First-principles data

At the mBEEF level, Pt2NbHfGe2 (Pmn21, #31) (remark: doubtful: it includes the strain energy of another functional's geometry) shows an energy of mixing from HfPtGe and NbPtGe in the Pnma structure of 3.632 meV/atom.